Computed values

According to r2SCAN, an Er3PdCu(01-15) slab (space group R3) has a γ_surf of 1.18 J m-2.
At the r2SCAN level, the (221) surface of Pd2ZnAl (space group Fm-3m) shows a γ_surf of 1.54 J m-2.
According to r2SCAN, a Sc3ZrO6(30-1) slab (space group P21/m) has a γ_surf of 1.28 J m-2.
According to r2SCAN, a Zn8Ga4NbSb3N16(01-1) slab (space group P1) has a γ_surf of 1.37 J m-2.
According to r²SCAN+rVV10, a NiPdSb2(01-12) slab (space group P-3m1) (spin-paired calculation) has a γ_surf of 1.09 J m-2.
At the r2SCAN level, an ordered Ni2Sn0.5Ge0.5(210) slab (space group P21/m) (spin-paired calculation) shows a γ_surf of 1.31 J m-2.
At the r2SCAN level, the (011) surface of Al2SnO4 (space group Ama2) (remark: may be polar) shows a γ_surf of 1.24 J m-2.
According to r2SCAN, a La2SnTe(10-14) slab (space group R-3m) has a γ_surf of 0.54 J m-2.
According to r2SCAN, a Cd3Sn(110) slab (space group Pmmn) has a γ_surf of 0.28 J m-2.
At the r2SCAN level, a Fe4Co3Si(01-12) slab (space group R-3m) shows a γ_surf of 2.75 J m-2.
At the r2SCAN level, a Ca2AlTaO6(100) slab (space group P21/c) shows a γ_surf of 1.57 J m-2.
According to r2SCAN, a Ba4WO7(21-1) slab (space group P21/c) has a γ_surf of 0.61 J m-2.